Computed values

crystal, system, theory, remark, result
hydroxylated monoclinic HfO2(001) surface (7.6 bridging OH/nm²), "O atom (bonded to H and C, and to Hf of the surface; donating an H bond to O) of intact adsorbed MeOH, adsorbed at a surface density of 0.95 × 10¹⁴ per cm²", HSE06 ΔSCF on r2SCAN+rVV10 geometries, "its lab check passed, but had no case like this", "O 1s core ionization energy (relative to the vacuum level of the surface with no adsorbate, calibrated using one experimental peak) 538.79 eV; O 1s relative binding energy (substrate line set to zero) 3.47 eV"
α-cristobalite SiO2 (101) with silanol number α_OH = 4.9 nm⁻² (single silanols), "surface O atom (bonded to H and Si, and to Al of the adsorbate; 0.1 Å below the adsorbate-free surface's top heavy atom) beside the adsorbed product of the step O-AlMe2* + N2O → O-AlMe(OMe)* + N2 (earlier: AlMe3 monomer binds at O-H and loses Me as CH4), adsorbed at a surface density of 0.61 × 10¹⁴ per cm²", r2SCAN ΔSCF on r2SCAN+rVV10 geometries, "its lab check passed, but had no case like this; the product may have lower forms", "O 1s core ionization energy (relative to the vacuum level of the surface with no adsorbate, calibrated using one experimental peak) 540.08 eV; O 1s relative binding energy (substrate line set to zero) 2.11 eV; O 1s CLS in the initial-state approximation, relative to the substrate peak 1.76 eV; O 1s core-level shift from the substrate line (final-state part only) 0.35 eV"